Computed values

- AlAs2Ga2Sb (Imm2, #44): PET-OMAD-S (machine-learned potential) (remark: without LO-TO splitting) highest zone-center phonon frequency 348 cm-1
- AlAs2In2P (Imm2, #44): MACE-MPA-0 (machine-learned potential) (remark: without LO-TO splitting) highest zone-center phonon frequency 371 cm-1
- ordered SnSTe0.75Se0.25 (P3m1, #156): PET-MAD-S 1.6+D3(BJ) (machine-learned potential) (remark: without LO-TO splitting) highest zone-center phonon frequency 304 cm-1
- S4SnZr (P2/m, #10): optB88-vdW (remark: without LO-TO splitting) highest zone-center phonon frequency 317 cm-1
- AlAs2Ga2P (P3m1, #156): PBE (remark: without LO-TO splitting) highest zone-center phonon frequency 414 cm-1
- GeNiPdSi (Pmc21, #26): SevenNet-0 (machine-learned potential) (remark: without LO-TO splitting) highest zone-center phonon frequency 316 cm-1
- CoFe2Ni (Pmmm, #47): PET-OMat-S (machine-learned potential) (remark: without LO-TO splitting) highest zone-center phonon frequency 284 cm-1
- Br3Cl3Cs2Ti (R3m, #160): PET-OMat-S (machine-learned potential) (remark: without LO-TO splitting) highest zone-center phonon frequency 307 cm-1